1. hexagonal tantalum nitride (TaN) in P-62m, V_N–O complex, O in 5-fold Ta coordination: r2SCAN meta-GGA (remark: rough, from a coarse k-mesh) relaxation volume 0.5 Å^3